Computed values

Task: estimate the DD-PBE0 on HSE06 geometries result for the N–N complex (N$_{O}$–N$_{O}$) in wurtzite zinc monoxide (charge -1, spin 1/2, about Cs symmetry, nucleus: Zn with 1 N at 1.96 Å and 3 O at 1.98 to 2.00 Å, 1.96 Å from the atom with the most spin) (remark: the isotropic part lacks core polarization).
Answer: ⁶⁷Zn isotropic hyperfine interaction A$_{iso}$ 18.0 MHz and ⁶⁷Zn anisotropic hyperfine constant b (A∥ = a + 2b) 4.78 MHz

Task: estimate the r²SCAN on HSE06 geometries result for the Sn–vacancy complex (Sn$_{In}$–V$_{Zn}$) in indium gallium zinc oxide (P2/m) (Ga and Zn ordered in rows, charge 0, spin 1/2, on the In site with 6 O at a mean 2.19 Å, about C1 symmetry, nucleus: Zn with 4 O at 1.97 to 1.99 Å, 1.99 Å from the atom with the most spin) (remark: this charge is never the stable one; the isotropic part lacks core polarization).
Answer: ⁶⁷Zn isotropic hyperfine interaction A$_{iso}$ -16.4 MHz and ⁶⁷Zn anisotropic hyperfine constant b (A∥ = a + 2b) -1.64 MHz